Computed values

* CuRhTi$_4$ (P4/mmm): HSE06 mean density of states in a window of roughly ±0.2 eV centred on E$_F$ 0.386 states/eV per atom
* Hf$_4$N$_2$AsTe (P-6m2), cell parameters taken from Hf$_4$C$_2$AsTe: BEEF-vdW mean density of states in a window of roughly ±0.2 eV centred on E$_F$ 0.439 states/eV per atom
* Pt$_4$Pd$_4$Zr (Cm): PET-OMat-S (machine-learned potential) G$_{VRH}$ 67.82 GPa, Young's modulus (Voigt–Reuss–Hill average) 182.3 GPa, frequency of the highest optical mode at Γ in the computed cell 192.7 cm⁻¹, energy relative to the composition-weighted average of ZrPt$_8$ and ZrPd$_8$ in their I4/mmm forms -21.27 meV/atom, ν (Hill average) 0.344, isotropic aggregate V$_P$ 4.348 km/s
* Mg$_2$GeSiP$_4$ (I-4): HSE06 calculated E$_{gap}$ 2.10 eV
* Li2RbPS4 (I-42m): PET-OMat-S (machine-learned potential) G$_{VRH}$ 14.18 GPa, Young's modulus (Voigt–Reuss–Hill average) 36.37 GPa, stiffness matrix element C11 50.43 GPa, stiffness matrix element C12 27.99 GPa, stiffness matrix element C13 16.69 GPa, stiffness matrix element C33 35.24 GPa
* AlInSc$_2$N$_4$ (C2/m), -2.4% [100] uniaxial strain, lateral dimensions fixed: r²SCAN average nearest-neighbor distance ⟨d$_{NN}$⟩ 2.151 Å, shortest Sc nearest-neighbour distance 2.159 Å, longest Sc–neighbour distance in the first coordination sphere 2.317 Å
* Pd$_3$Si$_2$ (R-3m), (0001) in-plane biaxial strain of -2.4%: HSE06 volume 13.9 Å³ per atom
* Co$_6$TiZr$_2$Sc$_3$ (Cmmm), (001) in-plane biaxial strain of +1.2%: PET-OMat-S (machine-learned potential) minimum optical phonon frequency ω$_{min}$ at the Γ point (imaginary modes negative) 95.60 cm⁻¹
* CdMg$_2$CaO$_4$ (Cmmm), (001) in-plane biaxial strain of -3%: r²SCAN calculated E$_{gap}$ 3.05 eV
* KPH$_2$ (Imm2): PBEsol minimum optical phonon frequency ω$_{min}$ at the Γ point (imaginary modes negative) 103.5 cm⁻¹, ε$_∞$ (isotropic average) 3.467, orientationally averaged refractive index in the long-wavelength limit 1.862
* Mg4Bi2O (I4/mmm): HSE06 volume 20.2 Å³ per atom
* Al$_3$ScN$_4$ (Amm2): GLLB-SC calculated direct gap E$_g$,dir 5.613 eV
* Rb$_3$KSeTe (R3m): HSE06 calculated E$_{gap}$ 2.53 eV
* ZrHfGe$_2$Sb$_2$ (Imma): r²SCAN formation energy per atom -0.59 eV/atom
* strontium metasilicate (R3m), cell parameters taken from SrCO$_3$: r²SCAN calculated E$_{gap}$ 2.81 eV
* AuIr$_4$Lu (F-43m), cell parameters taken from LuNi$_4$Au: PBEsol mean density of states in a window of roughly ±0.2 eV centred on E$_F$ 0.848 states/eV per atom